Q: What does DD-PBE0 give for an interstitial N2 molecule in a-GaZnO with Ga:Zn = 2:1 (remark: a learned potential made the glass; not checked against measurements; a lower hop is often missed; one hop doesn't show how mobile it is)?
A: The std. dev. among sites neighboring voids of the lowest single-hop Ea for N2 migration (charge 0) is 0.54 eV.